Simulation summary

With AM05, we obtain for Ti3TaIn2 in P4/mmm (at 10 GPa) a N(E) within ~0.2 eV of E$_F$ of 0.673 states/eV per atom.
Calculations on ordered Ta$_{0.5}$Nb$_{0.5}$N in Fmmm with GGA-PBEsol yield a N(E) within ~0.4 eV of E$_F$ of 0.674 states/eV per atom, a G$_{VRH}$ of 75.13 GPa, a Young's modulus E in the Hill approximation of 207.0 GPa, a highest Gamma-point phonon wavenumber of the calculated cell of 677.2 cm-1, a Poisson's ratio from the Hill-averaged bulk and shear moduli of 0.378 and a v$_L$ (polycrystal) of 6.170 km s⁻¹.
With HLE17, we obtain for K$_3$NbSeTe$_3$ in R3m a computed energy gap of 1.31 eV.
With GGA-PBEsol, we obtain for V$_3$B$_4$ in Immm (constrained to the Mo$_3$B$_4$ lattice) (remark: without LO-TO splitting) an ω$_{max}$(Γ) of 739 cm-1.
Calculations on SrPdSb in P-6m2 with LDA+SOC yield a N(E) within ~0.2 eV of E$_F$ of 0.533 states/eV per atom and a mean Fermi speed of 5.569 10⁵ m/s.
Calculations on MnGa$_2$S$_4$ in I-4 with AM05 yield a largest local magnetic moment (spin contribution) of 4.094 μB.
With SCAN+rVV10, we obtain for TaPtSe$_3$Te in Cm (-3.6% (100) biaxial strain) an average volume per atom of 22.8 Å³/atom.
Calculations on PbS2 in I4/mcm with r²SCAN yield a computed energy gap of 0.28 eV.
With GGA-PBEsol, we obtain for AgAlCl$_3$Br in P1 (constrained to the AgGaCl$_3$Br lattice) an ε$_s$ of 4.9.
With GLLB-SC, we obtain for Si$_3$GeSn$_2$ in I-4m2 a hole effective mass (harmonic mean over directions) of 0.117 m0.
Calculations on V$_4$CrFe in P4/mmm with LDA (VWN) yield a computed energy gap of 0.00 eV.
With HSE, we obtain for LiHfPtGa in F-43m a computed lowest direct bandgap of 2.596 eV, a hole effective mass (harmonic mean over directions) of 0.539 m0, a G$_{VRH}$ of 80.72 GPa, a Young's modulus E in the Hill approximation of 205.3 GPa, a stiffness matrix element C11 of 210.4 GPa and a stiffness matrix element C12 of 119.8 GPa.
Calculations on KH$_3$N$_3$C$_3$O$_3$Cl in R3m with r²SCAN yield a formation energy per atom of -0.89 eV per atom.
With r²SCAN, we obtain for YRh in P6$_3$/mmc a product of resistivity and electron mean free path in the ab plane of 20.40 10⁻¹⁶ Ω m² and a ρλ along the c-axis of 18.57 10⁻¹⁶ Ω m².
Calculations on ordered AuAlSe$_{1.5}$S$_{0.5}$ in Pm with r2SCAN+D3(BJ) yield a formation energy per atom of -0.68 eV per atom.
Calculations on CoCu$_2$In$_2$ in P3m1 (16 GPa) with WC yield a N(E) within ~0.2 eV of E$_F$ of 0.657 states/eV per atom and a largest local magnetic moment (spin contribution) of 0.000 μB.
Calculations on SrNiIn$_3$ in Fmm2 with GGA-PBEsol yield an average volume per atom of 23.8 Å³/atom.
With GGA-PBEsol, we obtain for SrBaSi in P4$_2$/mmc (remark: without LO-TO splitting) an ω$_{max}$(Γ) of 207 cm-1.
Calculations on Pb2CdS2Se in Cm (+2% biaxial strain in the (001) plane) with HSE yield a computed lowest direct bandgap of 1.610 eV.
Calculations on Ti2NbAl9 in Fmmm with HSE yield a computed energy gap of 0.00 eV.
Calculations on NbAuAl in I4mm with HSE12s yield a computed energy gap of 0.00 eV.
With HSEsol, we obtain for Pd3Se2 in R32 (at 7.5 GPa) an average volume per atom of 17.1 Å³/atom.
With GGA-PBEsol, we obtain for BaPdInSi$_2$ in I4mm a resistivity ρ at 300 K of 26.1 micro-ohm cm.
Calculations on ordered Ba$_{0.5}$Sr$_{2.5}$SiO$_5$ in Fmm2 (-2.4% (001) biaxial strain) with HISS+SOC yield a computed lowest direct bandgap of 6.117 eV.
With SevenNet-l3i5 (machine-learned potential), we obtain for Li$_3$LuBr$_6$ in R3 (remark: without LO-TO splitting) an ω$_{max}$(Γ) of 238 cm-1.
With HSE12, we obtain for Mo3Ir in Pm-3n (-1% uniaxial strain along [111]) an average volume per atom of 15.0 Å³/atom.
Calculations on Ti2Al5Ag in Amm2 with PBEsol+SOC yield a magnetic moment per atom of 0.01 μ_B/atom.
Calculations on ordered AlP$_{0.25}$As$_{0.25}$Sb$_{0.5}$ in R3m with PET-MAD-S 1.6 (machine-learned potential) yield a G$_{VRH}$ of 33.87 GPa, a Young's modulus E in the Hill approximation of 85.67 GPa, a stiffness matrix element C11 of 108.2 GPa, a stiffness matrix element C12 of 38.25 GPa, a stiffness matrix element C13 of 32.00 GPa and a stiffness matrix element C33 of 125.7 GPa.
Calculations on Zr$_2$TaSiC$_4$ in P3m1 (+1.5% (11-20) biaxial strain) with HSE yield a N(E) within ~0.2 eV of E$_F$ of 0.368 states/eV per atom, a strain energy E$_s$ of 5.862 meV/atom and a mean biaxial stress (tension positive) of 4.510 GPa.
Calculations on HfNbTa2C4 in P2/m with PET-OMat-S (machine-learned potential) yield an average volume per atom of 11.6 Å³/atom.
Calculations on Sr$_2$AuBi in Fm-3m with GGA-PBEsol yield an average volume per atom of 30.2 Å³/atom.
Calculations on Nb$_2$V$_3$Fe in R-3m (-3% (0001) biaxial strain) with MS1 yield a N(E) within ~0.2 eV of E$_F$ of 0.906 states/eV per atom, a strain energy E$_s$ of 21.16 meV/atom and a mean biaxial stress (tension positive) of -8.107 GPa.